r2SCAN predicts that Ta5CuS (F-43m) has a states at Fermi level with spin-orbit coupling of 0.36 per eV per atom and a cohesive energy with spin-orbit coupling of 6.65 eV/atom. r2SCAN gives LaMg<sub>2</sub>In<sub>2</sub> (No. 129) a formation energy of -0.42 eV per atom. r2SCAN+rVV10 predicts that La6Sb2PSe3 (C2/m) has a reflectance (450 nm) of 29 %, a reflectance (550 nm) of 28 %, a reflectance (633 nm) of 24 % and a reflectance (650 nm) of 23 %. r2SCAN+rVV10 shifted to the HSE06 gap gives Tl2BrCl (P4/mmm) a refractive index at long wavelengths of 2.15, an electronic permittivity of 4.62, a refractive index at 589 nm of 2.27, a birefringence at long wavelengths of 0.002, a birefringence at 589 nm of 0.004 and an onset of direct absorption at 1 per μm of 2.88 eV. r2SCAN+rVV10 gives LaMg3As3 (P63/mmc) an electron effective mass of 0.50 electron masses. r2SCAN predicts that Ta6PtSn (Pm-3) has a unscreened plasma energy of free electrons of 2.98 eV, a lowest plasmon of 20.80 eV, a plasmonic quality −ε1/ε2 at 633 nm of 0.07, a sunlight absorbed by an opaque piece of 39 %, a daylight through a 10 nm film of 14 % and a mean interband ε2 from 800 to 2500 nm of 41. r2SCAN predicts that SrAsF5 (Pbcm) has a formation energy of -3.09 eV per atom. r2SCAN+U gives Na<sub>2</sub>CaPuBr<sub>8</sub> (No. 10) a formation energy of -1.81 eV per atom. r2SCAN shifted to the HSE06 gap predicts that Ta<sub>9</sub>NbO<sub>25</sub> (No. 82) has an onset of direct absorption at 1 per μm of 4.75 eV, a calculated onset above band gap of 0.36 eV, an onset of direct absorption at 10 per μm of 5.06 eV, a direct absorption at 589 nm of 0.00 per μm and an efficiency of an ideal solar cell 0.5 μm thick by direct absorption of 0.0 %. r2SCAN+rVV10 predicts that Cs2AgCl5 (I4mm) has a mean Bader charge (Cs) of 0.87 e, a mean Bader charge (Ag) of 0.87 e and a mean Bader charge (Cl) of -0.52 e. HSE06 gives Ag5BiF8 (I-4) a calculated least direct gap of 3.63 eV, a calculated band gap with spin-orbit coupling of 3.36 eV and a calculated least direct gap with spin-orbit coupling of 3.59 eV. r2SCAN with spin–orbit coupling gives Ba<sub>6</sub>Ca<sub>6</sub>Mg(CO<sub>3</sub>)<sub>13</sub> (No. 146) a r2SCAN gap with the coupling of 5.36 eV. r2SCAN gives Ti<sub>3</sub>Zn<sub>3</sub>C (No. 227) a log moment slope with log volume of 5.58 and a hydrostatic bulk modulus of 140 GPa. r2SCAN+rVV10 predicts that C5H9NO (P21/c) has an electron mass (at 3° from c) of 2.3 m_e, an electron mass (along b) of 3.0 m_e and an electron mass (at 3° from the normal to the bc plane) of 3.6 m_e. r2SCAN gives TaNb<sub>2</sub>Sn (No. 40) an absorption of a small sphere in water (400 to 700 nm) of 11 μm²/μm³ and an absorption of a small sphere in water (700 to 1350 nm) of 4.3 μm²/μm³. r2SCAN predicts that In<sub>5</sub>Sb (No. 189) has a unscreened plasma energy of free electrons of 8.14 eV, a lowest plasmon of 11.62 eV, a plasmonic quality −ε1/ε2 at 633 nm of 2.0, a sunlight absorbed by an opaque piece of 12 %, a daylight through a 10 nm film of 13 % and a width of hyperbolic range of 0.00 eV.